r2SCAN meta-GGA run on VRh3 (Pm-3m) finished: D(E) averaged from about 0.4 eV below to about 0.4 eV above E_F = 0.678 states/eV per atom
r2SCAN meta-GGA run on IrAgBa₂S₄ (Amm2), SL with (m, n) = (2, 2) finished: mean nearest-neighbour (NN) distance of silver for a coordination number of 4 = 2.556 Å
PET-OMat-S (machine-learned potential) run on Zn₂PtY₃ (P4/mmm) finished: elastic stiffness constant C44 = 37.64 GPa, highest Γ-point phonon frequency of the simulation cell = 175.8 1/cm, ν_VRH = 0.290, polycrystalline longitudinal sound velocity = 3.993 km s⁻¹, speed of sound (shear waves, polycrystal) = 2.173 km s⁻¹, Debye temperature from elastic wave velocities = 256.4 K
r2SCAN meta-GGA run on VPdPt4 (C2/m) finished: D(E) averaged from about 0.4 eV below to about 0.4 eV above E_F = 1.030 states/eV per atom
WC run on SrMg3Ag2 (P6/mmm) finished: D(E) averaged from about 0.4 eV below to about 0.4 eV above E_F = 0.525 states/eV per atom
r²SCAN+rVV10 run on CrMnWReTa₄ (Pmm2), SL with (m, n) = (1, 1) finished: D(E) averaged from about 0.4 eV below to about 0.4 eV above E_F = 0.563 states/eV per atom
WC run on Ni₄Ir (I4/m) finished: total magnetic moment per atom = 0.0 μB/atom
HISS run on NiO₂, two-dimensional (2D) nanosheet, parallel bilayer, O-on-Ni stacking finished: computed band gap = 3.6 eV
HSE06 hybrid DFT run on Hf₄Y₂C₃N₃ (P2/m), SL with (m, n) = (1, 1) finished: D(E) averaged from about 0.4 eV below to about 0.4 eV above E_F = 0.121 states/eV per atom
r²SCAN+rVV10 run on LaRu2AsSi (I4mm) finished: computed band gap = 0.0 eV
vdW-DF3-opt1 run on GaNbTaC (Pc), SL with (m, n) = (2, 2) finished: computed band gap = 0.0 eV
optB88-vdW run on AgCuO₃ (C2), SL with (m, n) = (1, 1) finished: computed band gap = 0.2 eV